removal of O from PtO(cod)* to leave Pt(cod)* on Pt(111), with O adsorbed on the surface, cod: 1,5-cyclooctadiene
functional: rev-vdW-DF2
Pt–O distance in the transition state, breaking bond: 2.26 Å
TS imaginary mode frequency with a frozen slab (absolute value): 60 cm⁻¹
net Bader charge on the adsorbate in the activated complex: -0.06 e
ZPE correction to Ea,fwd: -0.03 eV

monoclinic (P21/c) Hf0.5Zr0.5O2 with Ho on 18.8% of the cation sites and compensating vacancies on 4.69% of the O sites, stress-free, one quasi-random Hf13Zr13Ho6O61 cell
functional: r²SCAN+rVV10
remark: not checked against measurements
mean optical dielectric constant: 4.53

zinc-blende GaAs in F-43m, Si on As's site next to interstitial H, in its lowest form at each charge
functional: HSE
hydrostatic strain-induced shift in formation energy for charge state q = 0 at ΔV/V = -1.5%: 64 meV
hydrostatic strain-induced shift in formation energy for charge state q = 0 at ΔV/V = +1.5%: -62 meV
E_f(ε) − E_f(0) for charge state q = 0, biaxial strain ε = +2% in the (001) plane, most favorable orientation: -99 meV
change in defect formation energy at -1% strain under uniaxial stress along [110] for charge state 0, most favorable orientation: 14 meV
change in defect formation energy at +1% strain under uniaxial stress along [110] for charge state 0, most favorable orientation: -35 meV

a-Ga-Zn-O (cation ratio Ga:Zn = 2:1), Ga atom (bonded to 4 O; 2.30 Å from the defect) at interstitial H (charge +1; as a hydroxyl; nearest metals Ga at 2.3 Å, Ga at 2.6 Å, Ga at 2.7 Å, Ga at 3.1 Å and Ga at 3.3 Å)
functional: r²SCAN
remark: such values missed their lab check; a learned potential made the glass; includes a lasting rearrangement of the glass
NQCC C_Q for Ga-71: 18.1 MHz
ηQ: 0.80

wurtzite AlN in P6_3mc, S–C defect pair (S(N)–C(N)), q = +1, S = 1/2, approximate Cs symmetry
functional: DD-PBE0 on HSE06 geometries
combined contribution of all aluminum atoms to the net spin magnetisation: 0.14 electrons
combined contribution of all carbon atoms to the net spin magnetisation: 0.64 electrons
combined contribution of all nitrogen atoms to the net spin magnetisation: 0.15 electrons
combined contribution of all sulfur atoms to the net spin magnetisation: 0.07 electrons

α-cristobalite SiO2(101) with 4.9 single silanols per nm², band of the umbrella of CH3 bonded to Hf (one mode per cell) at the reacting site after the step O-H* + Hf(MeCp)2Me(OMe) → O-Hf(MeCp)2Me* + MeOH, 1.6 nm² cell
functional: GGA-PBEsol
remark: such values missed their lab check in r2SCAN+rVV10; the product may have lower forms
ω_harm: 1082 cm⁻¹

TaC in Fm-3m, dissolved Fe, chemical potentials bounded by the elemental phases or spontaneous vacancy formation, competing compounds not considered
functional: RPBE on r²SCAN geometries
remark: not checked against measurements
equilibrium interstitial diffusion activation energy Q in the Ta-rich limit, measured from its lowest-energy site: 5.29 eV
equilibrium interstitial diffusion activation energy Q in the C-rich limit, measured from its lowest-energy site: 5.71 eV

a-In-Ga-O (cation ratio In:Ga = 1:1), O atom (bonded to 3 In and 1 Ga at 1.89 to 2.49 Å), quenched, defect-free, sample ID 7
functional: r²SCAN
remark: such values missed their lab check; a learned potential made the glass
C_Q(¹⁷O): -2.26 MHz
ηQ: 0.59